Simulation summary

Within GGA-PBEsol, Al2NiRu (space group P4/mmm) is found to have a density of states at the Fermi level of 0.349 states/eV per atom and a mean Fermi velocity of 5.377 10⁵ m/s.

Ni2RuGe (space group Fm-3m) was studied in AM05, where its density of states within about 0.2 eV of the Fermi level equals 1.372 states/eV per atom and its mean Fermi velocity equals 1.636 10⁵ m/s.

Within GFN1-xTB (tight binding), beta-SiC ([001], [110] shear strain component = +3.6%) is found to have a hole mass (harmonic mean over directions) of 0.758 m_e, an energy relative to the unstrained cell of 8.085 meV/atom and a shear stress of 6.376 GPa. When unstrained SiC (3C, F-43m) is measured, the hole mass is 0.45 m_e.

ReWS4 (space group Cm) was studied in r²SCAN+D3(BJ), where its volume equals 17.8 Å³/atom.

Within rSCAN, Sn3Ge6Si (space group R3m) (remark: doubtful: it includes the strain energy of another functional's geometry) is found to have a formation energy of 0.07 eV/atom.

Within PBE+U, Ba5Fe2RuO10 (space group I4/mmm) is found to have a formation energy of -2.31 eV/atom.

SnSi2Ge3 (space group Cc) (under biaxial strain of +1.5% in the (001) plane, other dimensions fixed) was studied in r²SCAN+rVV10, where its mean electron effective mass equals 0.13 m_e.

An atomically thin sheet of Ge2PBr (biaxial in-plane strain ε = -2%) was studied in GGA-PBEsol (remark: doubtful), where its mean electron effective mass equals 0.38 m_e.